Simulation summary

crystal	symmetry	system	theory	remark	result	observed
mercury lead sulfide HgPbS2	#115	-	N12	-	frequency of the lowest Γ-point optical mode (negative values denote imaginary frequencies) 30.25 cm-1	-
intermetallic NbNiCu	#107	-	r²SCAN	-	formation energy -0.05 eV/atom	-
hafnium sulfide Hf2S	#194	-0.75% biaxial strain in the (0001) plane	HSE	-	calculated energy band gap 0.00 eV	-
VSnS3Se	#156	-	MS-PBEl	doubtful: it includes the strain energy of another functional's geometry	formation energy -0.46 eV/atom	-
TaNb2C2	Immm	-	DFT-LDA	-	cell volume per atom 12.6 Å³/atom	-
FeYOSe2	#12	-	SevenNet-0 (machine-learned potential)	-	cell volume per atom 17.5 Å³/atom	-
beryllium cadmium mercury telluride BeCd2Hg3Te6	#156	-	PET-MAD-S 1.6+D3(BJ) (machine-learned potential)	-	Voigt–Reuss–Hill shear modulus 12.89 GPa; E_Hill 35.15 GPa; elastic constant C11 61.49 GPa; elastic constant C12 32.38 GPa; elastic constant C13 30.14 GPa; elastic constant C33 79.54 GPa	-
YK2SbTe4	#10	-	GGA-PBEsol	doubtful	directionally averaged hole effective mass (harmonic mean) 0.493 m_e	-
intermetallic BaAl2Zn2	#139	-	DFT-LDA	-	calculated energy band gap 0.00 eV	-
scandium hafnium oxide Sc2HfO2	#71	-	GGA-PBEsol	-	cell volume per atom 13.3 Å³/atom	-
gold gallium telluride AuGaTe2	#1	-	HSE06+D3(BJ)	-	electronic density of states near the Fermi level (within about 0.2 eV) 0.019 states/eV per atom	-
titanium cobalt germanide TiCoGe	#189	-	PBEsol+SOC	-	magnetic moment per atom 0.11 μB per atom	-
AlTa2C MAX phase	-	-	HLE17	-	calculated energy band gap 0.00 eV	band gap 0 eV (211 MAX phase, a metal, no gap)
BaCaSr4In2O2	I4/mmm	-	r²SCAN	-	cell parameter a 7.302 Å; c-axis lattice parameter 10.50 Å; crystal density 4.683 g/cm3; nearest-neighbor distance averaged over all atoms 2.782 Å; shortest bond length from Sr to its first coordination sphere 2.587 Å; first-shell Sr bond distance (max.) 2.587 Å	-
Mg2Cd3Se2Te3	Imm2	at 2 GPa	r²SCAN	-	cell parameter a 4.437 Å; cell parameter along the b axis 4.438 Å; c-axis lattice parameter 31.02 Å; crystal density 5.038 g/cm3; nearest-neighbor distance averaged over all atoms 2.674 Å; shortest bond length from Mg to its first coordination sphere 2.571 Å	-
intermetallic HfNbV4	#216	-	DFT-LDA	-	cell volume per atom 14.8 Å³/atom	-